Computed values

## bare Si(100), with buckled dimers (p(2×2)), surface Si atom (bonded to 3 Si, and to N of the adsorbate; 0.4 Å below the adsorbate-free surface's top heavy atom; one of 2 alike) beside intact adsorbed Zr(NMe2)4, coverage 0.85 per nm²
r2SCAN ΔSCF on r2SCAN+rVV10 geometries results
remark: its lab check passed, but had no case like this
Si 2p3/2 core-level binding energy (CLBE, from the surface's pre-adsorption vacuum level, aligned to one measured peak): 104.74 eV
EB(Si 2p3/2) − EB(substrate Si 2p3/2): 0.49 eV
initial-state term of ΔEB(Si 2p3/2) relative to the substrate line: 0.35 eV
Si 2p3/2 final-state shift vs. the substrate line: 0.14 eV